Calculated properties

Q: What does optB88-vdW on rev-vdW-DF2 geometries give for an ordered monolayer of the thiol C8H18S (R-SH → RS* + ½ H2, R = octyl) on clean Ir(111) (remark: this kind of calculation missed its lab check)?
A: The packing density with the lowest energy per molecule (out of 3.93, 4.49 and 5.24) is 3.93 molecules/nm².

Task: estimate the r2SCAN+rVV10 result for a 3-atom Ru cluster on TiN(111) terminated by a complete NH layer at the positions of the next N layer (most stable structure located, not reacted with the substrate) (remark: this method missed its lab check; rests on an intact structure that is metastable against reacting with the surface; an idealized termination).
Answer: binding energy per atom against isolated adatoms (positive if bound) 0.25 eV, energy to detach one atom as an isolated adatom 1.00 eV, energy per atom relative to the bulk metal 3.49 eV and binding energy per atom against free atoms (positive if bound) 3.18 eV

Q: What does r2SCAN+rVV10 give for zb-Al₀.₆₇Sc₀.₃₃N:Ge with Ge on 12.5% of cation sites and compensating cation vacancies on 4.17% (fully relaxed Al₂₄Sc₁₆Ge₆N₄₈ supercell, one special quasi-random structure)?
A: The effective coordination number of Al is 3.9, the mean bond length of Al is 1.904 Å, the effective coordination number of Sc is 3.9, the mean bond length of Sc is 2.073 Å, the effective coordination number of Ge is 3.9 and the mean bond length of Ge is 1.876 Å.

Task: estimate the transition-state theory on r2SCAN+rVV10 result for one HF molecule in OSG network (SiCOH) of composition Si₂₇C₁₈O₄₅H₅₄ with 1.5 silicon atoms per CH3 group (diffusion bottleneck in a single cell, its center 2.19 Å from the closest atom of the guest-free glass, closest contact d(H···H) = 1.87 Å) (remark: not checked against measurements; the glass is a bond-switching model; may hold only below about 10^3 Pa; a lower path may be missing; uncertain by an order of magnitude or more; a real film may be far more permeable).
Answer: log10 of the permeability in mol/(m s Pa) (that cell's, dilute gas, 25 °C) -10.0

Q: What does transition-state theory on r2SCAN+rVV10 give for the etch step (*O)SiF3 + CF2(g) → SiF3-CF2-*O (CF2 inserting into the Si-O back bond; once the site has reacted with 1 HF) on α-quartz SiO2(0001) with 9.7 geminal silanols per nm² (1.44 nm² cell) (remark: this method missed its lab check on barriers; a higher saddle may lie on the way)?
A: The log10 of the rate of crossing the barrier in s⁻¹ (from the gas at 1 Torr, per free site, 25 °C) is -16.4, the log10 of the rate of crossing the barrier in s⁻¹ (from the gas at 1 Torr, per free site, 250 °C) is -9.7, the log10 of the rate of crossing the barrier in s⁻¹ (from the gas at 1 Torr, per free site, 600 °C) is -6.0, the log10 of the rate constant of crossing the barrier in s⁻¹ (from the adsorbed state, 25 °C) is -12.1, the log10 of the rate constant of crossing the barrier in s⁻¹ (from the adsorbed state, 250 °C) is -2.9 and the log10 of the rate constant of crossing the barrier in s⁻¹ (from the adsorbed state, 600 °C) is 2.0.

Q: What does a collision-limit estimate on CCSD(T)//PBE0-D3(BJ) give for the gas-phase reaction Be(NH2)2 → Be(NH2) + NH2 (remark: not checked against measurements)?
A: The log10 of an upper bound on the high-pressure rate constant in s⁻¹ (200 °C) is -35.5, the log10 of an upper bound on the high-pressure rate constant in s⁻¹ (300 °C) is -26.2 and the log10 of an upper bound on the high-pressure rate constant in s⁻¹ (400 °C) is -19.6.

Q: What does transition-state theory on ωB97M-V//r2SCAN+rVV10 give for bis(ethylcyclopentadienyl)ruthenium adsorbed on a full inhibitor layer of acetic acid (bound by AcOH + NH2* → C2H3O2* + NH3; 4.3 per nm²) on NH₂/NH-terminated amorphous Si₃N₄ (4.3 NH₂/nm², 4.3 NH/nm²) (1.16 nm² surface unit cell, gas-phase pressure of 10 Pa) (remark: not checked against measurements; one patch of a glass that a learned potential made; the slab has a lower form; with estimated vibrations)?
A: The log10 of the equilibrium fractional coverage by the intact molecule, ignoring reactions (250 °C) is -5.6.

Q: What does r2SCAN+rVV10 give for the reaction O-H* + RuCp2 → O-Ru(C5H5)* + CpH (RuCp2 = bis(cyclopentadienyl)ruthenium) on a-Al₂O₃ with a surface OH coverage of 7.2 per nm² (surface cell area 1.11 nm²) (remark: one patch of a glass that a learned potential made; the slab has a lower form)?
A: The zero-point correction to the transition-state energy (relative to the separated reactants) is 0.00 eV.

Task: estimate the LAK result for orthorhombic HfCoAs (#62) (r2SCAN cell and atomic positions, with c > a > b) (remark: its Fermi surface is small, so slight doping could change this greatly).
Answer: ballistic conductance per area (across the (111) plane) 0.0463 ×10¹⁵ S/m²

Q: What does scalar-relativistic r2SCAN give for a pair of neutral Sn and Os atoms in vacuum (lowest state found, V(r)/(Z_1Z_2e²/4πε_0r)) (remark: not checked against measurements)?
A: The screening function (0.9 Å apart) is 0.00763 and the screening function (1 Å apart) is 0.00536.

Task: estimate the r2SCAN+rVV10 result for wurtzite GaN with Mg on 4.17% of the cation sites and Nb on 2.08% of the cation sites (stress-free, one quasi-random Ga45Mg2NbN48 cell).
Answer: mean Born effective charge of Ga (perpendicular to c) 2.65 e, mean Born effective charge of Ga (along c) 2.78 e, mean Born effective charge of Mg (perpendicular to c) 1.86 e, mean Born effective charge of Mg (along c) 1.99 e, mean Born effective charge of Nb (perpendicular to c) 3.85 e and mean Born effective charge of Nb (along c) 4.51 e

Q: What does LAK on r2SCAN geometries give for an O atom (bonded to 2 Ga and 1 Zn; to 1 In, 1 Ga and 1 Zn without the defect; 1.69 Å from the defect) at an O vacancy (charge +2; the missing O was bonded to 1 Ga and 3 Zn; nearest metals Zn at 2.1 Å, Zn at 2.1 Å, Ga at 2.1 Å, Zn at 2.3 Å and Ga at 3.1 Å) in am-InGaZnO₄ (remark: such values missed their lab check; a learned potential made the glass; the sign means little, as η is near 1)?
A: The quadrupole coupling C_Q of ¹⁷O is 4.29 MHz.

Q: What does ωB97X-D3(BJ) give for the transition state of the gas-phase ligand exchange Cu(acac)2 + AlH(CH3)2 → CuH(acac) + Al(acac)(CH3)2 (doublet path, step 2 of 2; acac: acetylacetonate)?
A: The Cu-O distance (bond that the reaction breaks) is 1.97 Å, the Cu-O Mayer bond order (bond that the reaction breaks) is 0.37, the Al-H distance (bond that the reaction breaks) is 1.79 Å, the Al-H Mayer bond order (bond that the reaction breaks) is 0.35, the Cu-H distance (bond that the reaction forms) is 1.58 Å and the Cu-H Mayer bond order (bond that the reaction forms) is 0.59.

Task: estimate the rev-vdW-DF2 result for the band of the antisymmetric N-H stretch of weakly hydrogen-bonded NH2 bonded to Al (6 modes per cell) at the reacting site before the step N-H* + HfCl4 → N-HfCl3* + HCl on AlN(10-10), with one NH2 on each top Al and one H on each top N (0.9 nm² cell).
Answer: harmonic wavenumber (intensity-weighted mean) 3443 cm-1

Q: What does a mean-field microkinetic model on r2SCAN+rVV10//rev-vdW-DF2 (worse than guessing on published processes) give for thermal ALD of Al₃Ti on Al-terminated Al₃Ti(110) using TiCl₄ followed by AlH₃(N(CH₃)₃) (doses: 10 Pa for 2 s then 100 Pa for 10 s, with 5 s purges) (remark: this model missed its lab check; some by-products' volatility is assumed; saturation is unsure, as dense layers rebuild the surface; the cycles deposit an excess of the co-reactant's metal, off the film's composition; the co-reactant alone keeps depositing its own metal; the outcome rests on a by-product's vapour pressure, which is very unsure)?
A: The net Al growth per cycle (200 °C) is 3e+06 atoms/nm² and the net Ti growth per cycle (200 °C) is 3.2 atoms/nm².

Task: estimate the ωB97M-V/C-PCM//B3LYP-D4 result for the aqueous cleavage of the Ti-N bond of Ti(OH)3-NHTi(OH)3 (a cluster model of the oxidised surface of a nitride of Ti) by water (helped by NH3) (reactants plus 3 explicit H2O, etchant conc. 1 M, hydrolysis route) (remark: this method missed its lab check; the metal has fewer neighbors than in many solids, so may react far more easily than its film; the metal may hold too few waters; ωB97M-V's barriers on metals are below measured ones; forms with a further bridge, which can be much lower, were left out).
Answer: Gibbs energy barrier at 25 °C (largest rise from the reactants or any minimum reached first) 27.5 kJ/mol and log10 of the Eyring rate per bond in s⁻¹ (25 °C, 1 mol/L of etchant) 8.0

Q: What does transition-state theory on optB88-vdW//r2SCAN+rVV10 give for the reaction H2 → H* + H* on Ru(0001) with 1 ML of H in fcc hollow sites (1.01 nm² surface unit cell, gas-phase pressure of 10 Pa) (remark: r2SCAN+rVV10 missed its lab check on barriers)?
A: The Arrhenius activation energy of the reaction from the adsorbed state (250 °C) is 0.93 eV, the log10 of the rate constant of the reaction from the adsorbed state in s⁻¹ (250 °C) is 0.1 and the log10 of the reaction probability per collision (250 °C) is -11.6.

Q: What does r2SCAN+rVV10//rev-vdW-DF2 give for MoO₂F₂ adsorbed on Mo(110) with an B precoverage of 23.2 nm⁻² (supercell area of 1.12 nm²) (remark: the same calculation in rev-vdW-DF2 missed its lab check on clean surfaces)?
A: The adsorption energy (negative if bound) is -0.47 eV.

Q: What does TASK give for a Ge vacancy near the pseudomorphic Si₀.₅Ge₀.₅/Si(001) interface (7.8 Å into Si₀.₅Ge₀.₅ from interface 1, local environment 2 Ge + 2 Si) (remark: one site in one model; a nearby site is lower; a lower state of another sort isn't counted; the same calculation in HSE06 missed its lab check)?
A: The effective correlation energy U (charge -1) is 0.07 eV.

Q: What does HSE06 on r2SCAN geometries give for an In atom (bonded to 5 O; 2.46 Å from the defect) at an O vacancy (charge +2; the missing O was bonded to 1 In, 1 Ga and 1 Zn; nearest metals Ga at 2.3 Å, Zn at 2.4 Å, In at 2.5 Å, Ga at 2.7 Å and Zn at 3.2 Å) in amorphous In-Ga-Zn oxide (In:Ga:Zn = 1:3:6) (remark: such values missed their lab check, which had only other elements; a learned potential made the glass)?
A: The quadrupole coupling C_Q of ¹¹⁵In is -219 MHz.

Q: What does PBE0-D3(BJ)/SMD//B3LYP-D4 give for H₂SO₄-facilitated water attack on cluster-modeled SiO₂ (Si(OH)₃-OSi(OH)₃) with Si-O bond rupture in an aqueous medium (3 additional explicit water molecules, 1 M preassociated etchant, associative pathway) (remark: this method missed its lab check)?
A: The Gibbs energy of the reactant complex relative to the separated reactants (25 °C) is -3.1 kJ/mol, the Gibbs energy of the first intermediate relative to the separated reactants (adduct, 25 °C) is 54.9 kJ/mol, the Gibbs energy of the second transition state relative to the separated reactants (H transfer, 25 °C) is 73.2 kJ/mol, the Gibbs energy of the second intermediate relative to the separated reactants (adduct, 25 °C) is 73.0 kJ/mol, the Gibbs energy of the third transition state relative to the separated reactants (Si-O breaks and H transfer, 25 °C) is 72.9 kJ/mol and the Gibbs energy of the product complex relative to the separated reactants (25 °C) is 28.5 kJ/mol.

Task: estimate the B2GP-PLYP-D3(BJ)//ωB97X-D3(BJ) result for the gas-phase dissociative electron attachment e⁻ + Si(allyl)H3 → SiH3⁻ + allyl (remark: not checked against measurements).
Answer: thermochemical threshold energy at 0 K 1.78 eV

Task: estimate the HSE06 on r2SCAN geometries result for an O atom (bonded to 3 In and 1 Zn; 3.55 Å from the defect) at interstitial H (charge -1; as a hydroxyl; nearest metals Zn at 2.5 Å, Ga at 2.9 Å, In at 2.9 Å, Ga at 2.9 Å and In at 3.0 Å) in amorphous phase of In-Ga-Zn-O with 3:1:2 cation stoichiometry (remark: such values missed their lab check; a learned potential made the glass; it may ionize in a larger cell; metals trap two of the electrons, and in HSE06 such forms are almost never as stable as charge +1).
Answer: quadrupole coupling C_Q of ¹⁷O 2.06 MHz

Task: estimate the PBE0-D3(BJ) result for the gas-phase reaction YCl3(py) → YCl3 + pyridine (py: pyridine) (remark: not checked against measurements).
Answer: bond dissociation enthalpy at 298 K 156.1 kJ/mol and reaction entropy at 298 K and 1 bar 148 J/(mol K)

Task: estimate the r2SCAN+rVV10 result for Y,Gd-codoped polar orthorhombic (Pca2_1) HfO₂ with Y on 3.12% and Gd on 3.12% of the cation sites and compensating vacancies on 1.56% of the O sites (stress-free, one Hf₃₀YGdO₆₃ SQS, monodomain, 1 = long axis, 3 = polarization direction with fluorite as the nonpolar reference) (remark: not checked against measurements).
Answer: piezoelectric constant e33 -1.41 C/m², piezoelectric constant e31 -1.39 C/m², piezoelectric constant e32 -1.45 C/m², piezoelectric constant e15 -0.20 C/m² and piezoelectric constant e24 0.59 C/m²

Q: What does r2SCAN+rVV10 give for a single Ni adatom on Ta(110) (remark: this method missed its lab check on metal adatoms)?
A: The adsorption energy from the free atom (negative if bound) is -4.977 eV.

Q: What does transition-state theory on ωB97M(2)//PBE0-D3(BJ) give for the gas-phase reaction SnCl3(OEt) → SnCl3(OH) + C2H4 (remark: not checked against measurements)?
A: The log10 of the high-pressure rate constant in s⁻¹ (200 °C) is -12.7, the log10 of the high-pressure rate constant in s⁻¹ (300 °C) is -7.9 and the log10 of the high-pressure rate constant in s⁻¹ (400 °C) is -4.6.

Q: What does RPBE//rev-vdW-DF2 give for CH₃C(CH)OH adsorbed on CsCl-type RuSi(110) with Ru/Si termination (remark: the same calculation in rev-vdW-DF2 missed its lab check)?
A: The formation energy (against CH4(g), H2O(g) and H2(g)) is 4.41 eV.

Q: What does LAK on r2SCAN geometries give for an O atom (bonded to 4 Zn; 3.18 Å from the defect) at an O vacancy (charge 0; the missing O was bonded to 2 In and 2 Zn; nearest metals Zn at 1.7 Å, In at 1.8 Å, In at 2.0 Å, Zn at 2.4 Å and Zn at 3.1 Å) in amorphous phase of In-Ga-Zn-O with 5:1:6 cation stoichiometry (remark: such values missed their lab check; a learned potential made the glass)?
A: The quadrupole coupling C_Q of ¹⁷O is -1.99 MHz.

Q: What does rev-vdW-DF2 give for the AbC/AcB structure of antiparallel (AP) bilayer PtS₂ (compressed along the stacking direction at 1 GPa, stacking written bottom first, anions in caps) (remark: not checked against measurements)?
A: The electrostatic potential step (vacuum above minus below) is 123.4 mV, the interlayer shear mode of rigid layers is 23.4 cm-1, the interlayer breathing mode of rigid layers is 36.8 cm-1 and the mean electrostatic potential at the upper layer's atoms minus the lower's is 113.8 mV.

Task: estimate the r2SCAN+rVV10 result for the reaction MoOF4 → MoOF3* + F* on clean Co(0001) (surface cell area 0.84 nm²) (remark: not checked against measurements).
Answer: reaction energy (from the separated reactants to the adsorbed products, with the surface annealed) -2.24 eV

Task: estimate the ωB97M-V//ωB97X-D3(BJ) result for the reaction SiOClBr⁺(g) → SiOCl(g) + Br⁺(g) (remark: not checked against measurements).
Answer: dissociation energy at 0 K 4.81 eV